Simulation summary

v2-sregTM predicts that cubic WRu [#221] (lattice fixed to that of TiRu) has a DOS within ~0.2 eV of EF of 1.356 states/eV per atom, a mean Fermi speed of 4.345 10⁵ m/s and a spin polarization near EF of 26.36 %.
r2SCAN meta-GGA gives tetragonal Ag3UO4 [#139] (remark: doubtful) a DOS within ~0.2 eV of EF of 0.157 states/eV per atom and a spin polarization near EF of 69.54 %.